Computed values

Si₂N₂O (Cmc2₁), Pᵢ defect, in the lowest form on its migration path by HSE06 (remark: not checked against measurements) -> Ω_rel for q = -1 with E_F at the valence-band maximum 11.2 Å³, relaxation volume of the defect with charge -1, electron chemical potential at the CBM 2.0 Å³
a-Si₃N₄ with an areal density of 4.3 per nm² for NH₂ and 4.3 per nm² for NH, reaction C4H7O2* + H* → nPrCOOH at a full inhibitor layer of butanoic acid (bound by nPrCOOH + NH2* → C4H7O2* + NH3; 4.3 per nm²), 1.16 nm² cell by transition-state theory on ωB97M-V//r2SCAN+rVV10 (remark: r2SCAN+rVV10 missed its lab check on layers' densities and losses; a higher saddle may lie on the way; its edge-sharing tetrahedra may be unusually reactive; one patch of a glass that a learned potential made; the loss may only thin the layer; the slab has a lower form; with estimated vibrations) -> log₁₀ of the net reaction rate per surface site (s⁻¹) at 150 °C, side reactions ignored -34.6, log₁₀ of the net reaction rate per surface site (s⁻¹) at 250 °C, side reactions ignored -24.6, log₁₀ of the net reaction rate per surface site (s⁻¹) at 350 °C, side reactions ignored -17.8, log₁₀ of the net reaction rate per surface site (s⁻¹) at 450 °C, side reactions ignored -13.0
gas-phase reaction [BHMe2]2 → 2 BHMe2 by a collision-limit estimate on CCSD(T)//PBE0-D3(BJ) (remark: not checked against measurements) -> maximum possible log10 k∞ at 200 °C, k∞ in s⁻¹ 9.1, maximum possible log10 k∞ at 300 °C, k∞ in s⁻¹ 11.0, maximum possible log10 k∞ at 400 °C, k∞ in s⁻¹ 12.3
low-density a-InGaZnO₄ (ρ = 4.75 g/cm³), Ga atom (neighbours O at 1.82, 1.85, 1.89 and 1.90 Å; nearest metal In at 3.02 Å; 4.72 Å from the defect) at an O vacancy (charge +1; the missing O was bonded to 2 In and 1 Zn; nearest metals In at 2.1 Å, Zn at 2.5 Å, In at 2.5 Å, Ga at 3.1 Å and Ga at 3.6 Å) by LAK on r2SCAN geometries (remark: a learned potential made the glass; this form is never the stable one in HSE06) -> spin-up minus spin-down s-electron count in the atomic PAW sphere 0.003 electrons, atomic p spin population (PAW sphere) 0.002 electrons, d-projected spin population within the atomic PAW sphere 0.001 electrons
clean Cu(111) surface, O atom (bonded to C; one of 2 alike) of intact adsorbed CoCp(CO)2, coverage 1.14 per nm² by PBEsol ΔSCF on r2SCAN+rVV10 geometries (remark: its lab check passed, but had no case like this) -> O 1s binding energy (referenced to the Fermi level, calibrated to one measured line) 531.75 eV
Heusler AlScAu₂ by LAK (remark: not checked against measurements; the lattice has imaginary phonons at 295 K in one or more functionals) -> combined area of the spin-up and spin-down Fermi surfaces 28.9 Å⁻², v_F (Fermi-surface average) 8.45 ×10⁵ m/s, density of states at the Fermi level 0.438 states/(eV atom)
bcc Mo(211) surface with one Si adatom per surface cell, 146 Å² surface cell by LAK + Boltzmann transport (remark: the same calculation in r2SCAN missed its lab check) -> 1 − p, with p the Fuchs specularity parameter (0 for specular reflection) 0.580, current-direction-averaged slope of film resistivity versus inverse thickness per surface, thick-film limit 6.87 μΩ cm nm, surface-scattering contribution to the resistivity–thickness product per surface, thick-film limit, current along [11̄1̄] 6.21 μΩ cm nm, surface-scattering contribution to the resistivity–thickness product per surface, thick-film limit, current along [011̄] 7.54 μΩ cm nm, σ_d (diffuse scattering, per defect) 31.4 Å², Δ(ρd) at 1 defect/nm², relative to the clean surface 3.72 μΩ cm nm
surface reaction Ru(acac)(CO)(ads) → Ru(CO)(ads) + acac(ads) on Ru(101̄1), acac: acetylacetonate by RPBE//rev-vdW-DF2 (remark: this method puts whole depositions too far uphill) -> energy of reaction with all species adsorbed separately 0.00 eV